Simulation summary

According to r2SCAN, SrRhAlSi2 [I-4m2] has an average Bader volume of Sr of 16.9 Å3, an average Bader volume of Rh of 21.7 Å3, an average Bader volume of Al of 7.1 Å3 and an average Bader volume of Si of 22.4 Å3.

At the r2SCAN level, the potassium strontium rhodium oxide KSrRhO₃ [C2/m] shows an average spin moment ms per Rh site including the moments it induces of 1.97 μB.

At the HSE06 level, K2PbHfTe4 [P2/m] shows a computed band-gap energy of 0.9 eV.

According to r2SCAN, AgIrF7 [Pnma] has a hole effective mass along c of 2.0 m_0, a hole effective mass along b of 6.9 m_0 and a m*h,a of 17 m_0.

According to r2SCAN, the Lu-Rh-Sn compound LuRhSn [P-62m] has a real relative permittivity (n² − k²) at 633 nm of 9.5 and an imaginary permittivity ε″ at 633 nm of 12.

At the r2SCAN level, the Sc-Co-Pt compound Sc₂CoPt [Fm-3m] shows a μ_0M_s of 0.18 T and a Fermi-level spin polarization of 78 %.

According to r²SCAN+rVV10, the sodium thallium strontium chloride NaTlSr₂Cl₆ [R3] has an energy separation between the two highest valence bands of 0.87 eV.

According to r²SCAN+rVV10, C21H14O5 [P-1] has an energy separation between the two highest valence bands of 0.04 eV.

At the r2SCAN level, the cesium rubidium potassium fluoride CsRb₃K₂F₆ [C2/m] shows an energy separation between the two highest valence bands of 0.00 eV.

At the r²SCAN+rVV10 level, RbAuPo2 [P4/mbm] shows a me* of 0.53 m_0.

According to r2SCAN, the Hf-Ta-Mn compound Hf₃TaMn₄ [P4/mmm] has an elastic tensor component C11 of 279 GPa, an elastic tensor component C12 of 58.8 GPa, an elastic tensor component C13 of 82.2 GPa, an elastic tensor component C33 of 183 GPa, an elastic tensor component C44 of 65.3 GPa and an elastic tensor component C66 of 51.5 GPa.

At the r2SCAN level, La6CoGa2 [P-62m] shows an absorptive part of the interband relative permittivity at 0.5 eV of 98, an absorptive part of the interband relative permittivity at 0.75 eV of 85, an absorptive part of the interband relative permittivity at 1 eV of 55, an absorptive part of the interband relative permittivity at 1.25 eV of 39, an absorptive part of the interband relative permittivity at 1.5 eV of 30 and an absorptive part of the interband relative permittivity at 2 eV of 24.

According to r²SCAN+rVV10 shifted to the HSE06 gap, AgYSrTe₂Se [Cmcm] has an index of refraction along a at a wavelength of 589 nm of 3.31, an index of refraction along b at a wavelength of 589 nm of 3.29 and a c-axis refractive index at 589 nm of 3.03.

At the r²SCAN+U level, GaCrTaO6 [P42nm] shows an average spin moment ms per Cr site including the moments it induces of 2 μB.

According to r2SCAN, the nickel zinc germanide Ni₃Zn₃Ge [R-3m] has a DOS(EF) of 0.43 per eV per atom.

According to r2SCAN, Li₆NaRbSi₂O₈ [C2/m] has an EFG Vzz (Rb) of 2.42 ×10²¹ V/m², a rubidium electric field gradient (EFG) asymmetry parameter of 0.45, an absolute value of eQV_zz/h at the rubidium nucleus of 7.80 MHz, a highest NQR transition frequency for Rb of 4.03 MHz, an EFG Vzz (Na) of -0.23 ×10²¹ V/m² and a sodium electric field gradient (EFG) asymmetry parameter of 0.14.

At the r²SCAN+U level, VCs₃OF₅ [I4mm] shows a local magnetic moment on V of 0.75 μB and a local magnetic moment on O of -0.10 μB.

According to r2SCAN, the barium gallium oxide BaGa₄O₇ [P6₃/m] has a Ba 5p electron count per atom (filled states) of 5.9, a centroid of the occupied Ba 5p PDOS (E_VBM = 0) of -10.25 eV, a Ga 4s electron count per atom (filled states) of 0.5, a centroid of the occupied Ga 4s PDOS (E_VBM = 0) of -5.22 eV, a Ga 4p electron count per atom (filled states) of 0.8 and a centroid of the occupied Ga 4p PDOS (E_VBM = 0) of -3.05 eV.

According to r²SCAN+rVV10, the calcium indium telluride CaIn₂Te₄ [I-4] has a dNN(In–Te) of 2.79 angstrom and a dNN(Ca–Te) of 3.17 angstrom.

According to r2SCAN, the Y-In-Ga compound Y₅InGa₂ [I4/mcm] has an Y 4d projected DOS at the Fermi level (states/eV per Y atom) of 0.74, an In 5s projected DOS at the Fermi level (states/eV per In atom) of 0.007, an In 5p projected DOS at the Fermi level (states/eV per In atom) of 0.12, a Ga 4s projected DOS at the Fermi level (states/eV per Ga atom) of 0.019 and a Ga 4p projected DOS at the Fermi level (states/eV per Ga atom) of 0.26.

According to r2SCAN, cubic barium titanate [Pm-3m] has a m*_DOS (electrons) of 2.6 m_0, a NC (300 K) of 1.1e+20 per cm³, an energy of the next conduction band above the lowest one of 0.00 eV, an effective hole mass of 2.0 m_0, a density of states effective mass of holes of 6.7 m_0 and an effective density of states for holes at T = 300 K of 4.3e+20 per cm³.

According to r²SCAN+rVV10, Cs2Ce2ZrSe6 [C2/m] has a magnetization M of 0.0 Bohr magnetons per atom.

At the HSE06 level, orthorhombic TiDy₂O₅ (remark: 4f levels left out) shows a computed direct band gap of 5.29 eV.

At the r²SCAN+rVV10 level, SmPaSe4 [C2/m] shows a me* of 5.10 m_0.

At the r2SCAN level, NiCaGeSi [Cmcm] shows an EFG Vzz (Ca) of 1.41 ×10²¹ V/m², a calcium electric field gradient (EFG) asymmetry parameter of 0.52, an absolute value of eQV_zz/h at the calcium nucleus of 1.39 MHz, a highest NQR transition frequency for Ca of 0.290 MHz, an EFG Vzz (Ni) of 1.48 ×10²¹ V/m² and a nickel electric field gradient (EFG) asymmetry parameter of 0.75.

According to r2SCAN, Mg2Rh5CuSi2 [P4/mbm] has an atomic volume of 14 Å3/atom.

According to r2SCAN, Ni2PdAs [Cmcm] has an absorptive part of the interband relative permittivity at 3 eV of 12 and an absorptive part of the interband relative permittivity at 5 eV of 6.4.

According to r2SCAN, the cerium rhodium germanide CeRhGe₃ [I4mm] has a slope of ln(magnetic moment) vs. ln(volume) of 0.61 and an inverse volume compressibility of 105 GPa.

At the r2SCAN level, the Cu-Ag compound Cu₄Ag₃ [I4/mmm] shows an average Bader charge of Cu of 0.03 e and an average Bader charge of Ag of -0.03 e.

According to r²SCAN+rVV10 shifted to the HSE06 gap, the strontium cadmium arsenide Sr₂CdAs₂ [Cmc2₁] has a computed absorption threshold measured from the band-gap energy of 0.17 eV, a threshold energy for direct absorption of 10 per micrometer of 2.30 eV, a direct-transition absorption coefficient α(589 nm) of 5.3 per μm and a photovoltaic efficiency limit of a 0.5 μm film from direct optical transitions of 27.9 %.

According to r²SCAN with spin–orbit coupling, C₁₁H₁₅ClN₄O₂ [P-1] has a valence-band spin-splitting energy of 0.00 meV, a linear spin-splitting coefficient for holes of 0.00 eV Å, a spin-splitting energy ΔE (CB) of 0.00 meV and a conduction-band spin-splitting coefficient α of 0.00 eV Å.

At the r2SCAN level, the nickel rhodium indium boride Ni₂RhInB [P4/mmm] shows an absolute value of eQV_zz/h at the boron nucleus of 0.100 MHz and a highest NQR transition frequency for B of 0.050 MHz.